First-principles data

[LDA on PBEsol geometries] Ni₂Si in Pnma, randomly distributed Ni_Si substitutional defects, 36% of Si sites or 12.0 defects per 100 total sites, initial magnetic moments parallel (remark: a cell changed shape, which a film might not allow): average local moment magnitude = 0.00 Bohr magnetons, maximum absolute atomic magnetic moment = 0.02 Bohr magnetons
[r²SCAN on PBEsol geometries] Al3Ti in I4/mmm, randomly placed Ti atoms on Al sites, D022 structure, 12.0 per 100 lattice sites, or 16% of the Al sites, begun with parallel moments (remark: from only two cells; this functional tends to overestimate metals' moments; relaxed without spin): average local moment magnitude = 0.08 Bohr magnetons, maximum absolute atomic magnetic moment = 0.60 Bohr magnetons
[LDA on PBEsol geometries] Co₆₅Mo₃₅ in the amorphous state, MQ structure, ferromagnetic initial magnetization (remark: a learned potential made the glass): average absolute local moment = 0.15 Bohr magnetons, largest local magnetic moment magnitude = 1.01 Bohr magnetons
[r²SCAN on PBEsol geometries] CoSi2 in Fm-3m, randomly placed Co atoms on Si sites, 5.8 per 100 lattice sites, or 9% of the Si sites, begun with parallel moments (remark: this functional tends to overestimate metals' moments): average local moment magnitude = 0.16 Bohr magnetons, maximum absolute atomic magnetic moment = 1.86 Bohr magnetons